At the SevenNet-l3i5 (machine-learned potential) level, the (110) surface plane of tetragonal Hf$_{2}$IrTa [P4/mmm] (film 9.2 angstroms in thickness) shows a surface energy of 1.44 J/m².
According to CHGNet 0.3.0 (machine-learned potential), the (010) surface plane of monoclinic O$_{6}$Ta$_{2}$V [C2/m] (film 7.4 angstroms in thickness) has a surface energy of 0.63 J/m².